## aqueous [WOF4(H2O)]⁻, distorted octahedral, doublet
ωB97M-V/SMD//B3LYP-D4 with no outer waters results
WBI of the W-F bond: 0.56
WBI for the terminal W–oxo bond: 1.82
Wiberg index of the tungsten–water bond: 0.19